Computed values

Formula  Theory  Remark  Thermochemical threshold energy at 0 K [eV]
the gas-phase dissociative ionization e⁻ + MgH(NEt2) → Mg(NEt2)⁺ (rearranged) + H + 2 e⁻  ωB97M-V//ωB97X-D3(BJ)  not checked against measurements  9.60